DFT results

Within AM05, hexagonal Ga2 La1 (space group P6/mmm) is found to have an electronic DOS in a window of about ±0.2 eV centered on the Fermi energy of 0.562 states/eV per atom and a mean Fermi speed of 4.516 10⁵ m/s.
orthorhombic B2 Co1 Ta2 (space group Immm) (in the Mo₂CoB₂ lattice) was studied in mBEEF, where its electronic DOS in a window of about ±0.2 eV centered on the Fermi energy equals 0.509 states/eV per atom.
Within DFT-r2SCAN, tetragonal Fe1 Mn1 Nb1 Sc1 (space group P4₂/mmc) is found to have an electronic DOS in a window of about ±0.2 eV centered on the Fermi energy of 0.840 states/eV per atom, a near-EF spin polarization of -22.95 % and a maximum spin magnetic moment on a single atom of 3.067 Bohr magnetons.
Within v2-sregTM, cubic O2 Ta1 (space group Fm3̄m) is found to have an electronic DOS in a window of about ±0.2 eV centered on the Fermi energy of 1.451 states/eV per atom and a mean Fermi speed of 1.788 10⁵ m/s.
tetragonal Co1 Ga1 Ge1 (space group P4/nmm) was studied in DFT-PBEsol, where its electronic DOS in a window of about ±0.2 eV centered on the Fermi energy equals 0.416 states/eV per atom, its near-EF spin polarization equals 21.92 %, its maximum spin magnetic moment on a single atom equals 0.500 Bohr magnetons, its E_MCA (positive: easy axis, negative: easy plane) equals 0.020 meV/atom, its magnetocrystalline anisotropy energy density (positive for an easy axis) equals 0.224 MJ/m³ and its orbital contribution to the magnetic moment of the most magnetic element equals 0.027 Bohr magnetons.
orthorhombic Cu2 Ir1 (space group Cmcm) was studied in N12, where its electronic DOS in a window of about ±0.2 eV centered on the Fermi energy equals 0.814 states/eV per atom.
tetragonal Mn1 Nb1 Ni2 (space group I4/mmm) was studied in OFR2, where its electronic DOS in a window of about ±0.2 eV centered on the Fermi energy equals 0.707 states/eV per atom, its mean Fermi speed equals 3.650 10⁵ m/s, its near-EF spin polarization equals -46.63 % and its maximum spin magnetic moment on a single atom equals 2.583 Bohr magnetons.
Within r²SCAN+rVV10, tetragonal Ni2 Si2 Zr1 (space group I4/mmm) (sheared by +6.75% between the [100] and [001] axes) is found to have an electronic DOS in a window of about ±0.2 eV centered on the Fermi energy of 0.541 states/eV per atom, a strain energy of 20.66 meV/atom and a shear stress of 7.277 GPa.
Within DFT-PBEsol, trigonal Ir1 O1 Sr6 (space group P3̄1m) is found to have an electronic DOS in a window of about ±0.2 eV centered on the Fermi energy of 0.656 states/eV per atom, a GH of 7.33 GPa, an isotropic Young's modulus in the Voigt–Reuss–Hill (VRH) scheme of 19.36 GPa, an elastic constant C11 of 30.45 GPa, an elastic constant C12 of 9.15 GPa and an elastic constant C13 of 7.26 GPa.
orthorhombic Cd2 Mg1 O4 Sn1 (space group Imm2) (P = 15 GPa) was studied in BEEF-vdW, where its electronic DOS in a window of about ±0.2 eV centered on the Fermi energy equals 0.106 states/eV per atom.
hexagonal As1 Cu1 Nb6 P1 (space group P6̄) (under biaxial strain of +1.2% in the (0001) plane) was studied in OFR2, where its electronic DOS in a window of about ±0.2 eV centered on the Fermi energy equals 0.897 states/eV per atom.
Within DFT (LDA), tetragonal Mn2 Si1 V1 (space group P4/mmm) (under biaxial strain of -1.5% in the (001) plane) is found to have an electronic DOS in a window of about ±0.2 eV centered on the Fermi energy of 0.938 states/eV per atom, a mean Fermi speed of 2.469 10⁵ m/s and a maximum spin magnetic moment on a single atom of 0.002 Bohr magnetons.